Simulation summary

## In2GaN3 [P-3m1], -0.75% uniaxial strain along [0001]
DFT (PBEsol) results
volume: 11 Å³/atom